DFT results

| Formula | Space group | System | Functional | Remark | Result |
|---|---|---|---|---|---|
| cubic SrSnF6 | Fm-3m, No. 225 | - | PBEsol+D3(BJ) | doubtful | hole mass (harmonic mean over directions) 5.774 m_e |
| monoclinic LiH2N | C2/c, No. 15 | two-dimensional crystal, layer count 1 | GLLB-SC | - | hole mass (harmonic mean over directions) 1.369 m_e |
| rhombohedral CoI3 | R-3, No. 148 | two-dimensional crystal, layer count 1 | rVV10 | - | hole mass (harmonic mean over directions) 5.107 m_e |
| Cd3Zn3S4Se2 | C2 | - | EV93 | - | hole mass (harmonic mean over directions) 0.414 m_e |
| trigonal Mg2Al2Se3Te2 | P-3m1, No. 164 | - | PBEsol+D3(BJ) | - | hole mass (harmonic mean over directions) 0.517 m_e; shear modulus (Hill average) 22.89 GPa; Young's modulus (Hill average) 58.35 GPa; elastic constant C11 84.79 GPa; elastic constant C12 31.14 GPa |
| SrAl2Ge2O8 | P-3 | - | LDA | doubtful | hole mass (harmonic mean over directions) 5.334 m_e |
| monoclinic RbInSe2 | C2/m, No. 12 | - | AK13 | doubtful | hole mass (harmonic mean over directions) 0.824 m_e |
| orthorhombic SrSO2 | Aea2, No. 41 | - | HSE06 | - | hole mass (harmonic mean over directions) 1.572 m_e |